DD-PBE0 on HSE06 geometries gives a Te-for-As substitution neighboring a Ga-on-As antisite defect in gallium arsenide (charge 0, spin 1/2, about Cs symmetry, nucleus: As with 4 Ga at 2.45 to 2.46 Å, 4.1 Å from the atom with the most spin, mean of 2 alike) (remark: the isotropic part lacks core polarization) a ⁷⁵As isotropic hyperfine coupling constant a_iso of 20.8 MHz and a ⁷⁵As anisotropic hyperfine constant b (A∥ = a + 2b) of 13.9 MHz.